Q: What does DD-PBE0 on HSE06 geometries give for a W–Y defect pair (WHf–YHf) in monoclinic HfO2 (P21/c, no. 14) (charge 0, spin 1/2, about C1 symmetry)?
A: The net spin on all the Hf atoms is 0.03 electrons, the net spin on all the O atoms is 0.22 electrons, the net spin on all the W atoms is 0.75 electrons and the net spin on all the Y atoms is 0.00 electrons.

Task: estimate the DFT-HSE06 result for La on Ga's site in luzonite Ga3AlAs4 (P-43m) (an ordered alloy).
Answer: distance from the La atom to its nearest neighbour, As (charge 0) 2.82 Å and displacement of the La atom from the lattice site (charge 0) 0.34 Å